## CaRh2GaSi(100) (P4/nmm), 4.1-Å-thick slab
r2SCAN+SOC results
work function Φ: 3.90 eV